1. GeSi5 (P2/m), at 2 GPa: Tersoff (force field) lowest Γ-point phonon frequency excluding acoustic modes (imaginary reported as negative) 118.3 cm-1